Computed values

Calculations on CaSn₃ [Pm3̄m] with DFT-PBEsol yield a compression modulus of 51 GPa.
Calculations on PrNi₃ [R3̄m] with DFT-r2SCAN (remark: 4f moments left out) yield a frozen-geometry energy gain of ferromagnetic over antiparallel order of 1.2 meV per magnetic atom, a change in the magnetic energy difference (antiparallel minus parallel) per 1% volume increase of -0.09 meV per magnetic atom, a FM/AFM ratio of local magnetic moment magnitudes of 1.03 and a relative volume excess of the ferromagnetic state over the antiparallel spin state of -0.05 %.
Calculations on a (112̄0)-oriented surface of AgInS₂ [R3̄m] with DFT-r2SCAN yield a specific surface energy of 0.4 J/m2.
With DFT-r2SCAN, we obtain for a (211)-oriented surface of modified-fluorite RuO₂ a specific surface energy of 1.7 J/m2.
With DFT-HSE06, we obtain for La₃AcAl₄O₁₂ [R3̄c] a V/N of 11 Å³/atom.
With r2SCAN+U, we obtain for Fe₂VO₅ [P1̄] a G of 52 GPa and a modulus of elasticity in tension of 138 GPa.
Calculations on Hf₅Ti₂B₂ [Pmmn] with DFT-r2SCAN yield a density ρ of 10.82 g/cm^3, a cohesive energy of 6.32 eV per atom and a DOS(E_F) of 0.54 per eV per atom.
With r2SCAN+rVV10, we obtain for ScZr₂N₃I₂ [R3m] a G of 29 GPa and a modulus of elasticity in tension of 76 GPa.
Calculations on P₃O₇ [Cc] with r2SCAN+rVV10 yield a compression modulus of 41 GPa.
With DFT-r2SCAN, we obtain for In₃O₄ [P1̄] a net magnetic moment μ of 0.0 μ_B/atom.
Calculations on AlVO₃ [R3c] with r2SCAN+U yield a density ρ of 4.48 g/cm^3 and a ΔE vs. competing phases of 42 meV per atom.
With r2SCAN+U+rVV10, we obtain for CuF3 [R-3c] a maximum altermagnetic spin splitting of 0.19 eV, an avg. altermagnetic splitting ΔE_avg of 0.025 eV and an energy gain of the most stable altermagnetic configuration over the lowest non-altermagnetic one of 34.0 meV per magnetic atom.
With DFT-r2SCAN, we obtain for TiFeBe₄ [F4̄3m] a maximum magnetic moment on an individual atom of 1.17 μ_B, a net magnetization of 0.00 T and a magnitude of the spin polarisation P at the Fermi energy of 99 %.
With r2SCAN+rVV10, we obtain for YAgTeS [P3m1] a G of 12.6 GPa and a modulus of elasticity in tension of 35.4 GPa.
Calculations on ZnVO₃ [C2/c] with r2SCAN+U (remark: the magnetic order is undecided) yield a net magnetic moment μ of 0.2 μ_B/atom.
With DFT-r2SCAN, we obtain for Co₂Sn₂Ge [P3̄m1] a V/N of 20 Å³/atom.
Calculations on SrFe₂ScAsO₃ [I4mm] with r2SCANh yield a net magnetic moment μ of 0.0 μ_B/atom.
With DFT-r2SCAN, we obtain for a (111̄)-oriented surface of Mo₆Co₅Si₇ [C2/m] (NSP calculation) a specific surface energy of 2.5 J/m2.
Calculations on CrRhSn₂ [P4̄n2] with DFT-r2SCAN yield a formation energy of -0.1 eV per atom.
Calculations on NaBaBO3 [C2/m] with DFT-r2SCAN yield a net magnetic moment μ of 0.0 μ_B/atom.
Calculations on VNi₅Si₃ [Pnma] with DFT-r2SCAN yield a G of 65.6 GPa and a modulus of elasticity in tension of 177 GPa.
Calculations on La₃BiS₃ [Cc] (NSP calculation) with r2SCAN+rVV10 yield a V/N of 26 Å³/atom.
With DFT-r2SCAN, we obtain for Ca₂Sn [P6₃/mmc] a V/N of 30 Å³/atom.
With r2SCAN+rVV10, we obtain for a (001)-oriented surface of PdTe₇O₁₅ [P1] a specific surface energy of 0.3 J/m2.